First-principles data

1. Cl1 Ga1 Po1 (Pnnm): r2SCAN shifted to the HSE06 gap + spin-orbit coupling index of refraction for a-polarized light (589 nm) 3.18, n (E ∥ b, λ = 589 nm) 2.69, refractive index n in the crystallographic c direction at λ = 589 nm 3.80